First-principles data

Formula  Case  Theory  Remark  IR band intensity per simulation cell (electric field along the surface normal) [km/mol]
dimerized Si(100) slab (2×1 reconstruction, one terminal H per dimer atom)  band of the N-C stretch of CH3 bonded to N (one mode per cell) at the reacting site after the step Si-H* + Hf(NEtMe)4 → Si-NEtMe* + HfH(NEtMe)3, 1.2 nm² cell  rev-vdW-DF2  not checked against measurements; the product may have lower forms  21